We ran HSE06 + one-dimensional multiphonon theory on the Al_Si–Al_Si complex in silicon (Si) (net spin 0 μB at charge 0 and 1 μB at charge -1) (remark: from an extrapolated curve; such values missed their lab check badly, and real capture can be far faster) and found that its electron capture cross-section σ_n at room temperature via direct multiphonon emission, defect charge q = 0 before capture is 2.8e-17 cm², its electron capture cross-section σ_n at 150 K via direct multiphonon emission, defect charge q = 0 before capture is 1.1e-17 cm², its electron capture cross-section σ_n at 450 K via direct multiphonon emission, defect charge q = 0 before capture is 4.3e-17 cm², its electron capture coefficient C_n at room temperature by direct multiphonon capture, initial charge state 0 is 5.9e-10 cm³/s, its E_a of the electron capture cross section around 300 K, defect initially in charge state 0 is 0.03 eV and its σ_p(T = 300 K) for direct multiphonon capture of a hole at a defect of charge -1 is 1.3e-14 cm².
When the Ta_Hf–H_i complex in baddeleyite-type hafnium oxide (net spin 1 μB at charge +1 and 0 μB at charge 0, in a metastable form at charge +1) is calculated with HISS + one-dimensional multiphonon theory with HSE06 coupling (remark: one charge is never the lowest (negative U); a lower electronic state was found; one vibration describes it poorly; other routes probably dominate; such values missed their lab check badly, and real capture can be far faster), the electron capture cross-section σ_n at room temperature via direct multiphonon emission, defect charge q = +1 before capture is 1.9e-16 cm².
We ran HISS + one-dimensional multiphonon theory with HSE06 coupling on Pd on Cd's site in zinc-blende CdTe in F-43m (net spin 2 μB at charge 0 and 1 μB at charge -1) (remark: from an extrapolated curve; other routes probably dominate; such values missed their lab check badly, and real capture can be far faster) and found that its σ_p(T = 300 K) for direct multiphonon capture of a hole at a defect of charge -1 is 1.1e-18 cm².
When the N_O–H_i complex in zinc oxide (ZnO) (net spin 1 μB at charge +1 and 0 μB at charge 0, in a metastable form at charge 0) is calculated with HISS + one-dimensional multiphonon theory with HSE06 coupling (remark: the carrier changes its orbital on the way; one vibration describes it poorly; other routes probably dominate; such values missed their lab check badly, and real capture can be far faster), the electron capture cross-section σ_n at room temperature via direct multiphonon emission, defect charge q = +1 before capture is 1e-23 cm².
We ran DD-r2SCAN + one-dimensional multiphonon theory with HSE06 coupling on the H_i–O_i complex in 4H-silicon carbide (net spin 1 μB at charge 0 and 0 μB at charge -1, in a metastable form at charge 0) (remark: one charge is never the lowest (negative U); from an extrapolated curve; other routes probably dominate; such values missed their lab check badly, and real capture can be far faster) and found that its σ_p(T = 300 K) for direct multiphonon capture of a hole at a defect of charge -1 is 5.6e-15 cm².
When the point defect Pd_Ti in rutile (titanium dioxide) (net spin 1 μB at charge +1 and 0 μB at charge 0) is calculated with DD-r2SCAN + one-dimensional multiphonon theory with HSE06 coupling (remark: the same atoms are lower as another defect; depends on the cell's size; the host also self-traps holes; from an extrapolated curve; such values missed their lab check badly, and real capture can be far faster), the σ_p(T = 300 K) for direct multiphonon capture of a hole at a defect of charge 0 is 3.3e-15 cm².
When the point defect As_N in aluminum nitride (AlN) (net spin 1 μB at charge +1 and 0 μB at charge 0) is calculated with HISS + one-dimensional multiphonon theory with HSE06 coupling (remark: from an extrapolated curve; such values missed their lab check badly, and real capture can be far faster), the σ_p(T = 300 K) for direct multiphonon capture of a hole at a defect of charge 0 is 4.4e-16 cm².
When the point defect O_N in sinoite (disilicon dinitride oxide) (net spin 0 μB at charge -1 and 1 μB at charge -2, in a metastable form at charge -1) is calculated with DD-r2SCAN + one-dimensional multiphonon theory with HSE06 coupling (remark: one charge is never the lowest (negative U); such values missed their lab check badly, and real capture can be far faster), the electron capture cross-section σ_n at room temperature via direct multiphonon emission, defect charge q = -1 before capture is 4.9e-20 cm².
We ran HISS + one-dimensional multiphonon theory with HSE06 coupling on the point defect Sn_Y in cubic yttrium oxide (on the Y site with 6 O neighbours at a mean 2.28 Å, net spin 1 μB at charge -2 and 0 μB at charge -3) (remark: one charge is never the lowest (negative U); depends on where the coupling is taken; such values missed their lab check badly, and real capture can be far faster) and found that its electron capture cross-section σ_n at room temperature via direct multiphonon emission, defect charge q = -2 before capture is 3.9e-22 cm².
We ran HSE06 + one-dimensional multiphonon theory on the Ca_Ga–V_O complex in monoclinic gallium oxide (on the Ga site with 4 O neighbours at a mean 1.84 Å and the O site with 3 Ga neighbours at a mean 1.91 Å, net spin 1 μB at charge +2 and 0 μB at charge +1, in a metastable form at charge +1) (remark: the host also self-traps holes; the repulsion is overstated; such values missed their lab check badly, and real capture can be far faster) and found that its σ_p(T = 300 K) for direct multiphonon capture of a hole at a defect of charge +1 is 4.2e-21 cm², its σ_p(T = 150 K) for direct multiphonon capture of a hole at a defect of charge +1 is 4.2e-23 cm², its σ_p(T = 450 K) for direct multiphonon capture of a hole at a defect of charge +1 is 4.1e-20 cm², its hole capture coefficient C_p at room temperature by direct multiphonon capture, initial charge state +1 is 2.5e-14 cm³/s and its local Arrhenius activation energy of the cross-section for capturing a hole at charge +1, near 300 K is 0.16 eV.
When the Li_Ga–Mg_Ga complex in gallium nitride (GaN) (net spin 2 μB at charge +1 and 1 μB at charge 0) is calculated with HSE06 + one-dimensional multiphonon theory (remark: the same atoms are lower as another defect; from an extrapolated curve; other routes probably dominate; such values missed their lab check badly, and real capture can be far faster), the σ_p(T = 300 K) for direct multiphonon capture of a hole at a defect of charge 0 is 4.4e-17 cm², the σ_p(T = 150 K) for direct multiphonon capture of a hole at a defect of charge 0 is 5.2e-17 cm², the σ_p(T = 450 K) for direct multiphonon capture of a hole at a defect of charge 0 is 4e-17 cm², the hole capture coefficient C_p at room temperature by direct multiphonon capture, initial charge state 0 is 4.4e-10 cm³/s and the local Arrhenius activation energy of the cross-section for capturing a hole at charge 0, near 300 K is -0.01 eV.
When the point defect Re_In in c-indium oxide (on the In site with 6 O neighbours at a mean 2.18 Å, net spin 2 μB at charge +2 and 3 μB at charge +1, in a metastable form at charge +2) is calculated with DD-r2SCAN + one-dimensional multiphonon theory with HSE06 coupling (remark: from an extrapolated curve; other routes probably dominate; such values missed their lab check badly, and real capture can be far faster), the electron capture cross-section σ_n at room temperature via direct multiphonon emission, defect charge q = +2 before capture is 4.8e-17 cm².
When C on Si's site next to interstitial H in alpha-quartz SiO2 in P3221 (net spin 1 μB at charge 0 and 0 μB at charge -1, in a metastable form at charge -1) is calculated with DD-r2SCAN + one-dimensional multiphonon theory with HSE06 coupling (remark: it has rearranged away from the named sites; one charge is never the lowest (negative U); such values missed their lab check badly, and real capture can be far faster), the electron capture cross-section σ_n at room temperature via direct multiphonon emission, defect charge q = 0 before capture is 4.2e-14 cm².
We ran HISS + one-dimensional multiphonon theory with HSE06 coupling on the point defect Os_Sn in rutile tin dioxide (net spin 1 μB at charge +3 and 0 μB at charge +2) (remark: the repulsion is overstated; such values missed their lab check badly, and real capture can be far faster) and found that its σ_p(T = 300 K) for direct multiphonon capture of a hole at a defect of charge +2 is 6.2e-24 cm².
When C on Si's site next to C on Si's site in β-Si3N4 in P63/m (net spin 1 μB at charge +1 and 0 μB at charge 0, in a metastable form at charge 0) is calculated with HISS + one-dimensional multiphonon theory with HSE06 coupling (remark: the pair isn't bound at some charges; such values missed their lab check badly, and real capture can be far faster), the σ_p(T = 300 K) for direct multiphonon capture of a hole at a defect of charge 0 is 3.7e-16 cm².
When Ag on Ge's site in rutile GeO2 in P42/mnm (net spin 0 μB at charge +1 and 1 μB at charge 0, in a metastable form at charge +1) is calculated with r2SCAN + one-dimensional multiphonon theory with HSE06 coupling (remark: other routes probably dominate; such values missed their lab check badly, and real capture can be far faster), the σ_p(T = 300 K) for direct multiphonon capture of a hole at a defect of charge 0 is 1.5e-23 cm².